We ran OFR2 on K₂Cd₂STeSe in #8 and found that its calculated band gap Eg is 1.5 eV.